Computed values

Within DFT-HSE06, the (10-10) surface of Zr3Ti3Ge2Si (P-62m) (6.1 Å film) is found to have a theoretical energy band gap of 0.00 eV.

Within PET-OMAD-S (machine-learned potential), the Pb2CdSnTe4(1 1 0) surface (P4mm) (15.8 Å film) is found to have a specific surface energy of 0.19 J m-2.

The (101) surface of Sc5Pt4Sn (P4/mmm) (12.8 Å film) was studied in DFT (LDA) (remark: doubtful), where its density of states within about 0.2 eV of the Fermi energy equals 0.712 states/eV per atom.

The (010) surface of LiMgInO3 (Imm2) (4.3 Å film) was studied in DFT-HSE06, where its mean nearest-neighbour distance equals 2.125 Å, its extent of the slab's atomic coordinates along the surface normal equals 2.398 Å and its minimum nearest-neighbour distance equals 2.077 Å.